formula & space group & system & functional & remark & result \\
\hline
MgZnO2 & Pmc21 & (010) surface, ending in ZnO over MgO & r2SCAN meta-GGA & - & energy of occupied surface states above the valence band maximum 0.15 eV; average surface stress (fxx + fyy)/2 (positive in tension) -1.5 N/m \\
rhombohedral SnCu4P10 & R3m, #160 & (01-12) facet, terminated by a half-occupied layer of CuP2 over Sn, from the bulk band edges & HSE06 hybrid DFT & - & E_vac − E_CBM 4.35 eV \\
monoclinic GaSr2SiP & P2_1/m, #11 & Ga-site Sn, in the growth that favours it most & r2SCAN+rVV10 with HSE06 band edges & further charges may be stable & defect formation energy at the valence band maximum (q = +1) 0.58 eV; defect formation energy at the valence band maximum (q = 0) 0.86 eV \\
rhombohedral MoIn6O12 & R-3, #148 & In-site Mn, in the growth that favours it most & r2SCAN with HSE06 band edges & further charges may be stable & defect formation energy at the valence band maximum (q = +4) -5.24 eV; defect formation energy at the valence band maximum (q = +3) -4.32 eV; defect formation energy at the valence band maximum (q = +2) -3.24 eV; defect formation energy at the valence band maximum (q = +1) -1.96 eV; defect formation energy at the valence band maximum (q = 0) 0.19 eV \\